{"compound": "tantalum niobium oxide (Ta₁₂NbO₃₃)", "space_group": "C2", "method": "r²SCAN", "remark": "has imaginary modes; without LO-TO splitting", "maximum zone-center phonon frequency (no LO-TO splitting) [cm-1]": 1005}